Crystal & Symmetry & Method & Remark & Energy of mixing from Ra2SrS3 and Ra2SrSe3 in the Immm structure [meV/atom] \\
\hline
Ra$_2$SrSeS$_2$ & C2/c, No. 15 & HSE12 & doubtful: it includes the strain energy of another functional's geometry & 6.080 \\